r2SCAN+rVV10 predicts that a surface Si atom (bonded to 3 N, and to F of the adsorbate; 0.4 Å above the adsorbate-free surface's top heavy atom; one of 2 alike) beside reacted WF6 (split into F4W (on N) and 2 × F (on Si)) on clean β-Si$_3$N$_4$(10$\bar{1}$0) slab (coverage 0.76 per nm²) (remark: other products may be lower) has a length of the shortest silicon–nitrogen bond of 1.67 angstrom, a length of the longest silicon–nitrogen bond of 1.75 angstrom and a silicon–fluorine bond distance to the adsorbate of 1.58 angstrom.